Simulation summary

Formula; Symmetry; Case; Theory; Remark; Result
reaction cyclo[C(CH3)CH(Si)CHCHCH]* → (MeCp)* + Si* on Sc/Si-terminated ScSi(010) (axes c < a < b); -; -; rev-vdW-DF2; "this method missed its lab check; no saddle, as the path falls straight to the products"; energy of the proposed path's top above the adsorbed reactant 0.07 eV
Ta/RuAl(110) (single adatom, bare surface); -; -; rev-vdW-DF2; the same calculation in r2SCAN+rVV10 missed its lab check on metal adatoms; adsorption energy from the free atom (negative if bound) -7.604 eV
amorphous Ga-Zn oxide (Ga:Zn = 5:1); -; "Zn atom (with a share of the trapped electrons; neighbours O at 1.96, 2.01 and 2.04 Å; nearest metal Ga at 2.54 Å; 2.29 Å from the defect) at interstitial H (charge -1; as a hydroxyl; nearest metals Zn at 2.3 Å, Ga at 2.3 Å, Ga at 2.4 Å, Ga at 2.7 Å and Ga at 3.0 Å)"; HSE06 on r²SCAN geometries; "such values missed their lab check; a learned potential made the glass; metals trap two of the electrons; includes a lasting rearrangement of the glass; the sign means little, as η is near 1"; "quadrupole coupling C_Q of ⁶⁷Zn -17.4 MHz; field-gradient asymmetry η 0.97"
gaseous TeH(SH); -; name: hydrido(sulfanyl)tellurium; binary-encounter-Bethe (BEB) theory on G0W0 levels//ωB97X-D3(BJ); not checked against measurements; electron energy at the peak of the ionization cross section 54 eV
TiCpCl3 adsorbed on Al-terminated Al3Ti(110) precovered with 2.9 CH3CH(CH2)CH3 per nm²; -; 1.4 nm² cell; rev-vdW-DF2; "the program warned about an electronic state; the search may have missed a lower arrangement of the layer"; "net Bader charge on the adsorbate -0.86 e; work function change on adsorption -0.50 eV; highest harmonic wavenumber of the adsorbate 3153 cm-1"
surface-bound MoOI on silicon-terminated Mo5Si3(110); -; -; detailed balance with unit sticking on rev-vdW-DF2; this method missed its lab check on binding energies; "log10 of the desorption rate constant in s⁻¹ (200 °C) -38.6; log10 of the desorption rate constant in s⁻¹ (300 °C) -28.6; log10 of the desorption rate constant in s⁻¹ (400 °C) -21.5"
zinc blende GaP; -; complex formed by a vacancy on the P sublattice and N at the P position, charge 0, spin 1/2, about C1 symmetry, nucleus: Ga with 4 P at 2.36 to 2.37 Å, 3.93 Å from the atom with the most spin; HSE06; "this charge is never the stable one; the isotropic part lacks core polarization"; "principal ⁶⁹Ga hyperfine value (smallest in size) 74.0 MHz; principal ⁶⁹Ga hyperfine value (middle in size) 75.6 MHz; principal ⁶⁹Ga hyperfine value (largest in size) 88.2 MHz"
AlN; P63mc, no. 186; N-site O at a c-type TSD, b = [0001], line direction [0001], lowest-energy core found, one defect every 10.0 Å along the line; r2SCAN; this method missed its lab check in Si; "binding energy to the dislocation (positive if they attract, Fermi level 1.18 eV above the valence band) 1.60 eV; binding energy to the dislocation (positive if they attract, Fermi level 3.33 eV above the valence band) 2.61 eV"